formula, space group, method, result
Ta₃W₃Mo₂, Immm, r2SCAN, N(E_F) with SOC 0.45 per eV per atom
Ba₅Pd₂Au₅, C2/m, r2SCAN, N(E_F) with SOC 0.52 per eV per atom
La₂₁Mn₈Sn₇C₁₂, Fm-3m, r2SCAN, N(E_F) with SOC 0.70 per eV per atom
Tl2Ra3O6, I4/mmm, r2SCAN, N(E_F) with SOC 0.08 per eV per atom
Hf₃TaRu₄, P4/mmm, r2SCAN, N(E_F) with SOC 0.44 per eV per atom; binding energy per atom relative to free atoms (SOC included) 6.99 eV/atom
Ni₇Sb₃, C2/m, r2SCAN, N(E_F) with SOC 0.63 per eV per atom
Mg₅TiIr₆, Immm, r2SCAN, N(E_F) with SOC 0.40 per eV per atom; binding energy per atom relative to free atoms (SOC included) 4.79 eV/atom
BaScPt₂Zn, I-4m2, r2SCAN, N(E_F) with SOC 0.54 per eV per atom
Zr₄SnC₃, P6₃/mmc, r2SCAN, N(E_F) with SOC 0.29 per eV per atom
Y8PdTe4Se3, R-3m, r2SCAN+rVV10, N(E_F) with SOC 0.41 per eV per atom
La₃Au₂Zn₂Si₄, Immm, r2SCAN, N(E_F) with SOC 0.42 per eV per atom
Ag3ReI2Br6, C2/m, r2SCAN+rVV10, N(E_F) with SOC 0.39 per eV per atom
Ba₂Ir₅B₄, Fmmm, r2SCAN, N(E_F) with SOC 0.38 per eV per atom
Hf₁₀RuSb₅, I422, r2SCAN, N(E_F) with SOC 0.50 per eV per atom
ZrTaMnRu, P4mm, r2SCAN, N(E_F) with SOC 0.22 per eV per atom; binding energy per atom relative to free atoms (SOC included) 5.94 eV/atom
Tl₅Pu₃O₁₂, P-62m, r2SCAN, N(E_F) with SOC 0.25 per eV per atom